First-principles data

Formula, Symmetry, System, measured, Method, Result
AuLa2Rh, P21/m, (001) surface, -, r²SCAN, surface formation energy 0.91 J m⁻²
CuHgSe2, I-42d, "neutral Cu vacancy, Cu-rich", -, r²SCAN, formation enthalpy 1.56 eV
BaK3Pt8, R3m, neutral Ba vacancy, -, r²SCAN, total magnetic moment difference (cell with one vacancy minus perfect cell) 0.00 μ_B
AlLi3O5Si, Pna21, -, -, HSE06, "calculated smallest direct band-gap energy E_g,dir 6.98 eV"
mackinawite (iron(II) sulfide), -, -, -, r²SCAN+rVV10, net spin moment 0.00 μB per atom
Ta3Al, Cmcm, (221) surface, -, r²SCAN+rVV10, work function 4.73 eV
CuLaO8W2, P-1, -, -, a fit to the RPA's screening (on r²SCAN's bands), inverse screening radius 1.36 Å⁻¹
Hf4AlC2N, P63/mmc, -, -, HSE06, calculated energy band gap 0.00 eV
C4NbTa4, I4/m, dilute Mg impurity, -, r²SCAN, enthalpy of solution of Mg 0.56 eV; Mg dissolution enthalpy under solute-saturated conditions 0.56 eV; change in supercell volume due to one Mg atom 1.6 Å3
CGaMo2 MAX phase, P63/mmc, -, superconducting temperature 4 K (MAX phase), isotropic Eliashberg theory in r²SCAN, r2SCAN superconducting transition temperature from isotropic Eliashberg theory 9.8 K
CuFeO3, R-3, -, -, "r²SCAN+U, harmonic", "r2SCAN+U frequency of the lowest zone-center optical mode (imaginary reported as negative) 185 1/cm; highest Γ-point phonon frequency without LO-TO splitting (r2SCAN+U) 610 1/cm; min ω_ph(q) over cell-doubling q (r2SCAN+U, < 0 if imaginary) 131 1/cm; frequency of the most unstable phonon mode from r²SCAN+U (negative, or 0 if all modes are stable) 0 1/cm; maximum phonon frequency (r2SCAN+U) 618 1/cm; mean phonon wavenumber at the r²SCAN+U level 359 1/cm"
CoIn11O48W12, Cmmm, -, -, r²SCAN+U, ρ 8.24 g cm⁻³; decomposition energy ΔE_d (compound minus competing phases) 19 meV per atom; D(E_F) 0.09 per eV per atom